Computed values

YLa$_2$Sb$_2$ (P4/mbm) by GGA-PBEsol => bulk modulus 62 GPa
CuNi3V4O14 (P1) by MACE-MPA-0 (machine-learned potential) => bulk modulus 51 GPa
Ir$_2$WTi$_3$ (P4/mmm) by GGA-PBEsol => bulk modulus 231 GPa
Al$_3$NiMg$_2$ (P6$_3$/mmc) by HSE => bulk modulus 87 GPa
PbHf$_3$ (Pm$\bar{3}$m) by PET-OMat-S (machine-learned potential) => bulk modulus 94 GPa
Ga6AsN5 (P31m) by r²SCAN => bulk modulus 161 GPa
Nb3W2Mo2 (R-3m) by PET-OMAD-S (machine-learned potential) => bulk modulus 221 GPa
GaCuTi (P$\bar{6}$2m) by PET-OMat-S (machine-learned potential) => bulk modulus 123 GPa